Simulation summary

transition-state theory on optB88-vdW//r²SCAN+rVV10 (no better than guessing on published processes) predicts that the initial uptake of TaCl5 after the inhibitor (dimethylamino)trimethylsilane (100 Pa; a layer with a one-molecule gap in each cell wherever it stays) on clean copper (111) versus OH-terminated amorphous SiO2 (4.1 OH/nm²) (precursor supplied at 10 Pa) (remark: r2SCAN+rVV10 missed its lab check on sticking probabilities; first steps on ideal surfaces, not a film's selectivity; one patch of a glass that a learned potential made; the limits are for a further step that takes 1 s or no time; the slab has a lower form; this approach missed its lab check on selectivity) has a lower bound on log10 of the ratio of uptake rates, Cu(111) to SiO2, at 250 °C of -1.4 and an upper limit of log10 of the uptake rate on Cu(111) over that on SiO2 at 250 °C of 3.4.